We ran r²SCAN on ZrCo3B2 (P6/mmm, hexagonal) and found that its Co quadrupolar coupling constant C_Q (absolute value) is 22.4 MHz, its highest pure quadrupole resonance frequency of cobalt is 4.73 MHz, its EFG tensor eigenvalue V_zz for B is -0.63 ×10²¹ V/m², its η_Q(B) is 0.00, its B quadrupolar coupling constant C_Q (absolute value) is 0.618 MHz and its highest pure quadrupole resonance frequency of boron is 0.309 MHz.
We ran r²SCAN on La2PdAl10 (I4/mmm, tetragonal) and found that its Pd quadrupolar coupling constant C_Q (absolute value) is 59.0 MHz and its highest pure quadrupole resonance frequency of palladium is 17.7 MHz.